DFT results

When Al (Fm-3m) is measured, the bulk modulus is 77 GPa (approximate value). At the r²SCAN level, fcc Al shows an incompressibility of 93 GPa.